First-principles data

BiCdSe2Br [Pnma] by AMSET (on r²SCAN's bands) => electron mobility (μ$_e$) in the PD 19.0 cm2/V·s, hole drift mobility in the photodiode 4.0 cm2/V·s
AgHg$_2$AlSe$_4$ [I$\bar{4}$], wavelength: 940, thickness: 600, diameter: 5, bias: 1.2, gap: HSE06, bands: hse06 by AMSET (on HSE06's bands) => electron mobility (μ$_e$) in the PD 398.2 cm2/V·s, hole drift mobility in the photodiode 20.5 cm2/V·s
KPaO$_3$ [Pm$\bar{3}$m] by AMSET (on r²SCAN's bands) => electron mobility (μ$_e$) in the PD 1.8 cm2/V·s, hole drift mobility in the photodiode 40.1 cm2/V·s
Cs$_3$KS$_4$ [Immm] by AMSET (on HSE06's bands) => electron mobility (μ$_e$) in the PD 5.6 cm2/V·s, hole drift mobility in the photodiode 0.8 cm2/V·s
CaAl$_2$Se$_4$ [Cccm] by AMSET (on r²SCAN's bands) => electron mobility (μ$_e$) in the PD 34.1 cm2/V·s, hole drift mobility in the photodiode 14.9 cm2/V·s
AlSiCN [P3m1] by AMSET (on r²SCAN's bands) => electron mobility (μ$_e$) in the PD 622.8 cm2/V·s, hole drift mobility in the photodiode 133.3 cm2/V·s
Sr$_3$SbN [P6$_3$/mmc], wavelength: 980, thickness: 1500, diameter: 30, bias: 3, gap: HSE06, bands: semilocal by AMSET (on r²SCAN's bands) => electron mobility (μ$_e$) in the PD 36.6 cm2/V·s, hole drift mobility in the photodiode 66.1 cm2/V·s
PtGeS [Pca2$_1$] by AMSET (on r²SCAN's bands) => electron mobility (μ$_e$) in the PD 467.8 cm2/V·s, hole drift mobility in the photodiode 171.2 cm2/V·s
KGe2N3 [Cmc21] by AMSET (on r²SCAN's bands) => electron mobility (μ$_e$) in the PD 370.6 cm2/V·s, hole drift mobility in the photodiode 26.7 cm2/V·s
Ca$_2$Sb$_2$S$_5$ [P2$_1$/c] by AMSET (on r²SCAN's bands) => electron mobility (μ$_e$) in the PD 38.9 cm2/V·s, hole drift mobility in the photodiode 38.5 cm2/V·s
Al$_4$GeO$_8$ [C2/m] by AMSET (on r²SCAN's bands) => electron mobility (μ$_e$) in the PD 169.2 cm2/V·s, hole drift mobility in the photodiode 5.4 cm2/V·s
Zn$_2$VN$_3$ [Cmc2$_1$] by AMSET (on r²SCAN's bands) => electron mobility (μ$_e$) in the PD 109.8 cm2/V·s, hole drift mobility in the photodiode 60.0 cm2/V·s
CaCN$_2$ [R$\bar{3}$m] by AMSET (on r²SCAN's bands) => electron mobility (μ$_e$) in the PD 31.5 cm2/V·s, hole drift mobility in the photodiode 13.1 cm2/V·s
BaSF [C2/m] by AMSET (on r²SCAN's bands) => electron mobility (μ$_e$) in the PD 2.0 cm2/V·s, hole drift mobility in the photodiode 1.2 cm2/V·s
Ca$_2$ZrO$_4$ [Pbam] by AMSET (on r²SCAN's bands) => electron mobility (μ$_e$) in the PD 23.6 cm2/V·s, hole drift mobility in the photodiode 4.4 cm2/V·s
BaPt(BO$_3$)$_2$ [R$\bar{3}$] by AMSET (on r²SCAN's bands) => electron mobility (μ$_e$) in the PD 2.6 cm2/V·s, hole drift mobility in the photodiode 0.8 cm2/V·s
Dy$_3$AlS$_6$ [Cmc2$_1$], wavelength: 355, thickness: 2000, diameter: 80, bias: 5, gap: HSE06, bands: semilocal by AMSET (on r²SCAN's bands) => electron mobility (μ$_e$) in the PD 21.7 cm2/V·s, hole drift mobility in the photodiode 6.0 cm2/V·s
AuScO$_2$ [R$\bar{3}$m] by AMSET (on r²SCAN's bands) => electron mobility (μ$_e$) in the PD 149.3 cm2/V·s, hole drift mobility in the photodiode 112.0 cm2/V·s
BaO$_3$ [Aea2] by AMSET (on r²SCAN's bands) => electron mobility (μ$_e$) in the PD 2.8 cm2/V·s, hole drift mobility in the photodiode 1.0 cm2/V·s
Mg$_2$In$_2$Se$_5$ [P$\bar{3}$m1], wavelength: 670, thickness: 2000, diameter: 20, bias: 3, gap: HSE06, bands: semilocal, shift: 0.38 by AMSET (on r²SCAN's bands) (remark: with an input set by hand) => electron mobility (μ$_e$) in the PD 205.8 cm2/V·s, hole drift mobility in the photodiode 11.5 cm2/V·s
Mg$_3$ZnO$_4$ [Cm] by AMSET (on r²SCAN's bands) => electron mobility (μ$_e$) in the PD 113.2 cm2/V·s, hole drift mobility in the photodiode 3.4 cm2/V·s
Ag2GeS3 [Cmc21] by AMSET (on r²SCAN's bands) => electron mobility (μ$_e$) in the PD 245.2 cm2/V·s, hole drift mobility in the photodiode 14.9 cm2/V·s
CaB2C6 [Amm2], wavelength: 850, thickness: 800, diameter: 10, bias: 2.8, gap: HSE06, bands: hse06 by AMSET (on HSE06's bands) => electron mobility (μ$_e$) in the PD 504.8 cm2/V·s, hole drift mobility in the photodiode 630.1 cm2/V·s
LuScO$_3$ [P6$_3$cm] by AMSET (on r²SCAN's bands) => electron mobility (μ$_e$) in the PD 33.2 cm2/V·s, hole drift mobility in the photodiode 5.2 cm2/V·s